DFT results

Within WC, Zr<sub>2</sub>VNb<sub>2</sub>N<sub>5</sub> (zirconium vanadium niobium nitride) in R3m is found to have an E<sub>f</sub> of -1.67 eV per atom. Ca3Sr in Pm-3m was studied in MACE-MPA-0 (machine-learned potential), where its E<sub>f</sub> equals 0.01 eV per atom. La<sub>3</sub>Cr<sub>5</sub>TiO<sub>14</sub> (lanthanum chromium titanium oxide) in P321 was studied in PBE+U, where its E<sub>f</sub> equals -2.83 eV per atom. Within LDA, AlB<sub>3</sub>N<sub>4</sub> in Imm2 is found to have an E<sub>f</sub> of -1.14 eV per atom. Within MACE-MPA-0 (machine-learned potential), MgAl<sub>2</sub>O<sub>4</sub> (magnesium aluminum oxide) in Pnma is found to have an E<sub>f</sub> of -2.98 eV per atom. When MgAl2O4 (spinel, Fd-3m) is measured, the formation enthalpy is -2299.9 kJ/mol. Gd2TlSi3 in Fddd was studied in PBE+U, where its E<sub>f</sub> equals -0.31 eV per atom. PtTe in R-3m was studied in LDA (remark: doubtful: it includes the strain energy of another functional's geometry), where its E<sub>f</sub> equals -0.27 eV per atom. Within optB88-vdW, ZrPtS4 in P2/m (remark: doubtful: it includes the strain energy of another functional's geometry) is found to have an E<sub>f</sub> of -1.14 eV per atom.